DFT results

- Ga-Zn-O in the amorphous phase (Ga:Zn at. ratio 1:5), O atom (neighbours Ga at 1.91 Å (which has 4 O), Zn at 1.96 Å (4 O), Zn at 1.98 Å (3 O), Zn at 1.98 Å (3 O); 2.64 Å from the defect) at an O vacancy holding one H (charge +1; as H on metal; the missing O was bonded to 5 Zn; nearest metals Zn at 2.1 Å, Zn at 2.1 Å, Zn at 2.4 Å, Zn at 2.4 Å and Zn at 2.8 Å): LAK ΔSCF on r2SCAN geometries (remark: not checked against measurements; a learned potential made the glass; without the cell's charged background, about 0.2 eV higher per unit of positive charge) core-electron binding energy shift ΔCEBE of O 1s from the O mean in the defect-free film 0.77 eV
- hydroxylated α-Al2O3(0001) termination with 15.3 μ-OH/nm², O atom (in C8H11O2Si; bonded to C and Si; accepting an H bond from O; one of 2 alike) of the adsorbed product of the step O-H* + SiPh(OMe)3 → O-SiPh(OMe)2* + MeOH, 0.73 nm⁻² coverage: r2SCAN ΔSCF on r2SCAN+rVV10 geometries (remark: not checked against measurements; the product may have lower forms) initial-state part of the O 1s shift (relative to O bonded to C and Si in gaseous SiPh(OMe)3) 0.05 eV
- (001)-oriented SnF4 surface, reaction Sn* + 4 F* + 4 Ga(NMe2)3(g) → Sn vacancy + Sn(NMe2)4(g) + 4 GaF(NMe2)2(g) at a top Sn atom (originally bonded to 6 F), A = 1.65 nm² per surface cell: RPBE//r2SCAN+rVV10 (remark: r2SCAN+rVV10 missed its lab check on which materials etch) overall energy of reaction per atom etched 0.77 eV
- aqueous Si(CH3)(NH2)2-NHSiH3 + H2PO4⁻ reaction (Si–N cleavage, SiCN cluster model), 1 M etchant, 3 more waters treated explicitly, associative channel: ωB97M-V/C-PCM//B3LYP-D4 (remark: this method missed its lab check; the change with temperature is unreliable; probably overstates the barrier, as another protonated group would leave first; ωB97M-V's Si-N barriers are far below those from measured etch rates) decadic logarithm of the Eyring–Polanyi rate per bond in s⁻¹ at 80 °C with etchant at 1 mol dm⁻³ 5.9, decadic logarithm of the Eyring–Polanyi rate per bond in s⁻¹ at 160 °C with etchant at 1 mol dm⁻³ 5.3
- amorphous InGaZnO4, In atom (bonded to 5 O and 1 H; to 6 O without the defect; 2.08 Å from the defect) at an O vacancy with one H 3.5 Å away (charge -1; as H on metal; the missing O was bonded to 3 In and 1 Zn; the metals nearest to the vacant site are Zn at 1.5 Å, Zn at 1.7 Å, Zn at 1.8 Å, Zn at 2.4 Å and Zn at 3.2 Å): r2SCAN meta-GGA (remark: such values missed their lab check, which had only other elements; a learned potential made the glass; metals trap two of the electrons, and in HSE06 such forms are almost never as stable as charge +1; includes a lasting rearrangement of the glass) C_Q (e²qQ/h) of ¹¹⁵In 144 MHz, quadrupolar asymmetry parameter η_Q 0.73
- aqueous cleavage of the Si-O bond of Si(CH=CH2)(CH3)2-OSiH3 (a cluster model of a silylated oxide or low-k film) by F⁻, 1 M etchant, 3 more waters treated explicitly, associative channel: LC-ωPBE-D3(BJ)/SMD//B3LYP-D4 (remark: this method missed its lab check) Δ‡G at 25 °C (greatest increase from the reactants or any preceding local minimum) 93.2 kJ/mol, decadic logarithm of the Eyring–Polanyi rate per bond in s⁻¹ at 25 °C with etchant at 1 mol dm⁻³ -3.5
- bare wurtzite ZnO(10-10) surface, W atom (in F4W; bonded to 4 F, and to 2 O of the surface) of the adsorbed product of the step WF5* → WF4* + F* (earlier: WF6 dissociates at its bond to F), 0.75 nm⁻² coverage: r2SCAN ΔSCF on r2SCAN+rVV10 geometries (remark: not checked against measurements; the product may have lower forms; less sure, as electrons probably drifted into a level that the hole pulls down; less sure for a transition metal in a compound) W 4f7/2 binding energy shift relative to W bonded to 6 F in gas-phase WF6 -4.42 eV, electronic relaxation part of the tungsten 4f7/2 XPS shift, referenced to W attached to 6 F in WF6 vapour -2.45 eV
- amorphous In-Ga oxide (In:Ga = 1:1), O atom (bonded to 1 In and 2 Ga; 3.42 Å from the defect) at interstitial H (charge +1; as a hydroxyl; nearest metals Ga at 2.3 Å, Ga at 2.4 Å, Ga at 2.7 Å, Ga at 2.8 Å and In at 2.9 Å): HSE06 on r2SCAN geometries (remark: such values missed their lab check; a learned potential made the glass) C_Q(¹⁷O) 4.87 MHz
- low quartz (SiO2), sulfur–zirconium complex (S_O–Zr_Si), total magnetization (μB): 1 for q = -1, 0 for q = -2: HISS (remark: it has rearranged away from the named sites; a lower electronic state was found; one vibration describes it poorly; such barriers missed their lab check, and real ones can be far lower) E_b,n (classical, CC diagram, q = -1 before capture) 0.67 eV, non-radiative electron-capture barrier by Marcus theory, starting from charge state -1 0.25 eV
- pristine monoclinic HfO2(001), F atom (bonded to Mo, and to 2 Hf of the surface) of intact adsorbed MoF6, 0.95 nm⁻² coverage: HSE06 ΔSCF on r2SCAN+rVV10 geometries (remark: not checked against measurements; the surface is metastable, as it has a lower form; partly dissociated, with a bond stretched by over 18%; at best metastable, as a reacted form is lower; a bond of the surface opens) F 1s core-level shift (CLS) from the line of F bound to Mo in gas-phase MoF6 -2.20 eV
- substrate-free Hf0.5Zr0.5O2 film 8 cation layers thick, cut parallel to the (011) plane of the non-polar Pbcn crystal, Miller indices referred to a 4.9 × 5.7 × 5.2 Å cell, alternating Hf and Zr planes, 3 H2O adsorbed per 38 Å² cell on each surface: one-shot HSE06 on r2SCAN+rVV10 orbitals and geometries (remark: the same calculation in r2SCAN+rVV10 missed its lab check) surface energy (mean of both faces, relative to the crystal and free H2O at 0 K) -0.05 J/m^2, integral adsorption energy per H2O, starting from the uncovered film (negative for exothermic uptake) -1.313 eV
- Si dangling bond backed by two O and one Si near the SiO2/Si(001) interface (model 2), 0.9 Å into the amorphous SiO2 from interface 1, total charge 0, reaction: Si-H + NH3 → Si-NH2 + H2: r2SCAN meta-GGA (remark: one path at one site in one model; not checked against measurements) relative energy of the initial configuration (zero: neutral passivated defect alone + gaseous NH3) -0.20 eV, transition-state energy relative to the isolated neutral passivated site and gas-phase NH3 1.03 eV, final-state energy relative to the isolated neutral passivated site and gas-phase NH3 0.26 eV
- rutile TiO2 with 2 Ti replaced by Sc and 1 oxygen vacancy in a supercell of 24 formula units, lowest-energy config. found, stress = 0, SG P1, ideal rutile axes, a ≤ b: DFT (PBEsol) (remark: the same calculation in r2SCAN+rVV10 missed its lab check; the cell is polar, so this may be a frozen ferroelectric's response; undoped rutile TiO2 comes out much too soft) soft-mode frequency (E ∥ a) 28 cm-1, polar soft-mode frequency ω_SM along b 28 cm-1, polar soft-mode frequency ω_SM along c 28 cm-1, soft-mode fraction of the ionic dielectric constant along a 0.28, relative contribution of the soft mode to the lattice dielectric constant along b 0.27, fractional soft-mode contribution to ε_ion along c 0.55
- Si0.5Ge0.5(100), with OH on each dimer's Si and H on its Ge, on alternate sides of the row: HSE06//r2SCAN+rVV10 (remark: one random arrangement of the alloy; a thin slab's edges, which may be those of its other face) VBM vs. vacuum -4.93 eV
- amorphous 1:3:2 indium-gallium-zinc oxide, In atom (bonded to 5 O and 1 H; to 5 O without the defect; 1.89 Å from the defect) at interstitial H (charge -1; as H on metal; nearest metals In at 1.9 Å, Ga at 1.9 Å, Zn at 2.0 Å, Ga at 3.1 Å and Ga at 3.3 Å): LAK on r2SCAN geometries (remark: such values missed their lab check, which had only other elements; a learned potential made the glass; usually not the lowest form at this charge) C_Q (e²qQ/h) of ¹¹⁵In 152 MHz
- bixbyite In2O3 (Ia-3), substitutional cobalt impurity at the indium site (Co_In), In site with S6 point symmetry, q = +1, N_unpaired = 1, no scattering by free carriers: PBEsol (partly with r2SCAN force constants) + T-matrix and Boltzmann transport (remark: the same calculation in r2SCAN missed its lab check on dopants that give free carriers; the defect's scattering is probably a little low; leaves out scattering by the defect's spin or reorientation; the change in the bonds probably reaches beyond the atoms calculated; sensitive to a small gap between the defect's levels) defect density threshold for 10% suppression of κ_ph at room temperature 1.7e+20 per cm³
- β-Si3N4(0001) terminated with 6.0 NH2 and 6.0 NH groups per nm², reaction N-H* + NiCp2 → N-Ni(C5H5)* + CpH (first ligand exchange), lateral cell area of 1.50 nm²: r2SCAN+rVV10 (remark: a second program differs on some of this step's energies) ΔZPE of reaction (separated reactants → separated products) -0.06 eV
- amorphous In-Ga oxide (In:Ga = 1:2), O atom (neighbours Ga at 1.86 Å (which has 4 O), In at 2.09 Å (5 O), Ga at 2.12 Å (5 O), In at 2.26 Å (6 O)), defect-free, quenched sample 4: r2SCAN ΔSCF (remark: not checked against measurements; a learned potential made the glass) core-electron binding energy shift ΔCEBE of O 1s from the O mean in the defect-free film -0.16 eV
- clean rhodium (111) surface, ordered monolayer of the alkyne C14H26 (R-C≡CH → RCC* + ½ H2, R = dodecyl), Γ = 4.02 molecules nm⁻², 1/cell: rev-vdW-DF2 no. of gauche bonds in tails 0 per cell, mean molecule–substrate bond count 5 per molecule, mean d(C_mol–Rh_surf) 2.10 Å
- O_i near the a-HfO2/a-In2O3 interface, 1.1 Å into the amorphous In2O3 from interface 2, bonded to 2 In + 1 O at charge +2, bonded to 1 Hf + 3 In at charge -2: HSE06 hybrid DFT (remark: one site in one model; the defect moves or rebonds away from this site) spin-only total magnetic moment of the supercell, charge state 0 0.00 Bohr magnetons, d_min of the O atom (bond to In, q = 0) 2.059 Å, intrinsic atomic orbital charge, O atom, q = 0 -0.81 e
- outward diffusion of O on Si-terminated RhSi (011) (MnP type), axis convention b < a < c, 5.1 O atoms per nm² (4 per cell), most weakly bound atom from the most stable site within the top 2.15 Å below the surface to the most stable surface site, other atoms of the layer left on the surface: BEEF-vdW on rescaled rev-vdW-DF2 geometries (remark: not checked against measurements; the saddle leads to a state with a displaced host atom) overall barrier height excluding zero-point energy 0.54 eV
- clean copper (110) surface, ordered monolayer of the thiol C4H10S (R-SH → RS* + ½ H2, R = butyl), Γ = 4.46 molecules nm⁻², 2/cell: BEEF-vdW on rev-vdW-DF2 geometries (remark: not checked against measurements) bare-substrate work function 4.65 eV
- TiF4* + H* → TiF3* + HF* on Al-terminated Al3Ti(110) with a H precoverage of 17.1 per nm², lateral cell area: 1.4 nm²: optB88-vdW//rev-vdW-DF2 (remark: the same calculation in rev-vdW-DF2 missed its lab check on clean surfaces' barriers; the layer rearranges into a higher form than its reference, and a lower one may exist; the search may have missed a lower arrangement of the layer; the barrier may be too low, as DFT didn't follow the whole path; a lower path may have been missed; a lower minimum lies just before the saddle; only an estimate, as no saddle converged) E_act vs. separately adsorbed reactants 1.89 eV
- Al (Fm-3m), kink in the [011]-oriented step on the (100) surface, non-reconstructed (29 -5 3) vicinal slab, 11.4 Å kink separation, 10.3 Å terrace width, mean for 10-coordinate aluminum atoms counting bonds up to 3.41 Å: DFT (PBEsol) outward displacement from the bulk position normal to the vicinal surface 0.08 Å, mean bond strain with respect to the bulk crystal 0.4 %
- short-circuited CoSi2/o-Hf0.5Zr0.5O2/CoSi2 heterostructure (polar Pca2_1 phase, Si-terminated electrodes, all layers (001)-oriented), 8 cation planes thick, ordered alloy, fluorite-type CoSi2 strained to fit the film, abrupt single-domain model, polarization counted from cubic fluorite, with 1/2 O added and 1/2 H added for each outermost cation at its top interface, polarized toward the top interface, planes counted from the interface that the polarization points away from: r2SCAN+rVV10 (remark: not checked against measurements; the electrode is strained by up to 5.1%; an electrode reconstructed) layer-resolved density of states at E_F for cation layer 7 0.029 per eV per cation, layer-resolved density of states at E_F for cation layer 8 0.047 per eV per cation
- amorphous 3:2:1 indium-gallium-zinc oxide, In atom (bonded to 5 O at 2.07 to 2.30 Å) (the highest in coupling of 3 such), pristine, quenched model 3: r2SCAN with semicore states (remark: such values missed their lab check, which had only other elements; a learned potential made the glass) C_Q (e²qQ/h) of ¹¹⁵In 275 MHz
- clean anatase TiO2(101) surface, C atom (bonded to 3 H and Al; one of 2 alike) of intact adsorbed AlMe2(OiPr), 0.86 nm⁻² coverage: HSE06 ΔSCF on r2SCAN+rVV10 geometries (remark: not checked against measurements) C 1s core-electron binding energy shift (ΔCEBE) relative to C attached to 3 H and Al in an isolated (CH3)2AlOCH(CH3)2 molecule -1.13 eV
- amorphous In-Zn oxide (In:Zn = 1:3), O atom (bonded to 1 In and 3 Zn; 3.36 Å from the defect) at interstitial H (charge +1; as a hydroxyl; nearest metals Zn at 2.4 Å, Zn at 2.4 Å, Zn at 2.6 Å, In at 2.6 Å and In at 2.9 Å): r2SCAN meta-GGA (remark: not checked against measurements; a learned potential made the glass; without the cell's charged background, about 0.2 eV higher per unit of positive charge; with the core hole its sign may differ) initial-state O 1s core-level binding energy shift relative to the O average in the defect-free film 0.09 eV, initial-state O 1s core-level binding energy shift relative to the same atom in the defect-free structure 0.05 eV
- IrO2 (P42/mnm), helium in an interstitial position (He_i), ground-state configuration, He adjacent to 6 O and 2 Ir: r2SCAN meta-GGA energy quantum of the softest of the three localised helium vibrations with the host held fixed 30 meV, second-lowest of the three local vibrational mode energies of He (host atoms fixed) 66 meV, vibrational quantum hν of He in a rigid host (stiffest of three modes) 127 meV
- bare (10-10) face of GaN, surface Ga atom (bonded to 3 N, and to N of the adsorbate; level with the adsorbate-free surface's top heavy atom; Ga-N 1.87 to 1.96 Å, Ga-adsorbate N 2.01 Å) beside intact adsorbed Ti(NMe2)4, 1.01 nm⁻² coverage: r2SCAN ΔSCF on r2SCAN+rVV10 geometries (remark: its lab check passed, but had no case like this; partly dissociated, with a bond stretched by over 18%) gallium 2p3/2 core-electron binding energy shift (ΔCEBE) from the same level in the substrate -0.06 eV, initial-state component of the Ga 2p3/2 binding energy shift with respect to the substrate line -0.13 eV, final-state term of ΔE_B(Ga 2p3/2) relative to the substrate peak 0.07 eV
- Ge dangling bond back-bonded to two Ge and one O near the SiO2/Ge(001) interface, 0.6 Å into the Ge from interface 1, total charge 0, reaction: Ge• + HCl → Ge-Cl + H: HSE06 hybrid DFT (remark: one path at one site in one model; the released atom ends up bonded, not free; an end point may not be fully relaxed; may include a change elsewhere in the stack; not checked against measurements) final-state energy on the reaction path, measured from the unreacted neutral dangling bond and isolated HCl 1.32 eV
- amorphous 5:1:3 indium-gallium-zinc oxide, O atom (of a hydroxyl; neighbours Ga at 1.97 Å (which has 4 O), In at 2.16 Å (5 O), Zn at 2.35 Å (5 O); H at 0.994 Å; 0.99 Å from the defect) at interstitial H (charge +1; as a hydroxyl; nearest metals Ga at 2.3 Å, In at 2.5 Å, Ga at 2.8 Å, In at 2.9 Å and Zn at 3.0 Å): r2SCAN meta-GGA (remark: such values missed their lab check; a learned potential made the glass; includes a lasting rearrangement of the glass; the sign means little, as η is near 1) C_Q(¹⁷O) 3.93 MHz, quadrupolar asymmetry parameter η_Q 0.94